HfZr5In3N3 [Cm] was studied in GGA-PBEsol, where its Debye temperature derived from elastic moduli equals 415.2 K.